At the BEEF-vdW level, TeAsBr (P3m1) shows a conduction-band effective mass of 0.24 m₀. At the LDA (VWN) level, LiAgTeBr6 (R3) shows a conduction-band effective mass of 0.89 m₀. At the TASK level, Al2SiTe (I-42d) (remark: doubtful) shows a conduction-band effective mass of 0.33 m₀. At the DFT-PBEsol level, Cd4BeTe5 (Imm2) shows a conduction-band effective mass of 0.09 m₀. According to PBEsol+D3(BJ), InGaAl4P2Sb4 (Cm) (remark: doubtful) has a conduction-band effective mass of 0.09 m₀. At the TASK level, RbClF2 (R-3m) shows a conduction-band effective mass of 2.53 m₀. According to DFT-PBEsol, Ag2ScGaSe4 (I-4) has a conduction-band effective mass of 0.28 m₀. According to HLE17, BeZn3S4 (I-42m) has a conduction-band effective mass of 0.28 m₀. According to AM05, Na3Ba2CaP2Sb (Amm2) has a conduction-band effective mass of 0.35 m₀. At the optB88-vdW level, SrCa2Te3 (P-3m1) shows a conduction-band effective mass of 0.33 m₀. According to r2SCAN+SOC, Cd3PCl3 (Pm) has a conduction-band effective mass of 0.26 m₀. At the TPSS level, Li2PbSnS2Se2 (C2) shows a conduction-band effective mass of 0.45 m₀. At the DFT-PBEsol level, Sc3In3YN7 (R3m) shows a conduction-band effective mass of 0.67 m₀. According to DFT-PBEsol, Ge2SSe3 (C2) has a conduction-band effective mass of 0.55 m₀. According to r2SCAN+rVV10, Mg4AsSe2Cl (I4/mmm) has a conduction-band effective mass of 0.34 m₀. At the r2SCAN+D3(BJ) level, Sr4PBiO (I4mm) shows a conduction-band effective mass of 0.27 m₀. According to DFT (LDA), TiSb2O6F2 (P-3) (remark: doubtful) has a conduction-band effective mass of 0.51 m₀. At the TM level, LuSbI6 (C2) shows a conduction-band effective mass of 1.08 m₀. At the DFT-PBEsol level, CsInSe2 (I-4m2) shows a conduction-band effective mass of 0.17 m₀. According to DFT (r2SCAN), NaIn2GaI4 (P2/m) has a conduction-band effective mass of 0.29 m₀. According to DFT (LDA), Pb4MgS5 (R-3m) (remark: doubtful: the gap is so narrow that the bands may be inverted) has a conduction-band effective mass of 0.25 m₀. According to DFT-PBEsol, Pb5S2Se3 (R3m) has a conduction-band effective mass of 0.38 m₀. According to DFT (LDA), InGaS3 (P21/m) has a conduction-band effective mass of 0.38 m₀. At the r2SCAN-L level, In3GaAlP5 (Cm) shows a conduction-band effective mass of 0.12 m₀.